Computed values

α-Ni2ThP2 | r2SCAN | net magnetic moment: 0.00 μB per atom
BaTiO3 (space group Amm2) | r2SCAN+rVV10 | net magnetic moment: 0.00 μB per atom
Pd4NaCsAs4 (space group P4/mmm, #123) | r2SCAN | net magnetic moment: 0.00 μB per atom
BaMgF4 (space group Cmc21) | r2SCAN | net magnetic moment: 0.00 μB per atom
PtSrP (space group P-6m2, #187) | r2SCAN | net magnetic moment: 0.00 μB per atom
NbNaB2O6 (space group Cc, #9) | r2SCAN | net magnetic moment: 0.00 μB per atom
TiMoS (space group P4/nmm) | rev-vdW-DF2 | net magnetic moment: 0.00 μB per atom
In3Pt5 (space group Immm, #71) | r2SCAN | net magnetic moment: 0.00 μB per atom
Bi2TlO2Cl5 (space group Cc, #9) | HSE06+D3 | net magnetic moment: 0.00 μB per atom
MoBi2O6 (space group I-42m, #121) | r2SCAN+U | net magnetic moment: 0.00 μB per atom
AlRbF4 (space group P4/mbm, #127) | r2SCAN | net magnetic moment: 0.00 μB per atom
PtLaP (space group P63/mmc, #194) | r2SCAN+rVV10 | net magnetic moment: 0.00 μB per atom
CrHg2O4 (space group P2/c, #13) | r2SCAN+rVV10 | net magnetic moment: 0.00 μB per atom
CsRbH2 (space group P4/mmm) | r2SCAN+rVV10 | net magnetic moment: 0.00 μB per atom
Al2ZnTe4 (space group I-42m, #121) | HSE06+D3 | net magnetic moment: 0.00 μB per atom
Ti2SnN (space group P63/mmc) | r2SCAN | net magnetic moment: 0.00 μB per atom
GaCuI4 (space group I-4, #82) | r2SCAN+rVV10 | net magnetic moment: 0.00 μB per atom
AlNi2Ca2 (space group C2/c, #15) | r2SCAN | net magnetic moment: 0.00 μB per atom
FeBr3 (space group R-3, #148) | r2SCAN+rVV10 | net magnetic moment: 0.00 μB per atom
Al6ThTb (space group P-6m2, #187) | r2SCAN (remark: 4f moments left out) | net magnetic moment: 0.00 μB per atom
PbTaS2 (space group P-6m2) | PBE | net magnetic moment: 0.00 μB per atom
MgSb2O6 (space group P42/mnm) | r2SCAN | net magnetic moment: 0.00 μB per atom
Mo2ZnO7 (space group P21, #4) | r2SCAN | net magnetic moment: 0.00 μB per atom
PdK2H6 (space group Fm-3m, #225) | r2SCAN+rVV10 | net magnetic moment: 0.00 μB per atom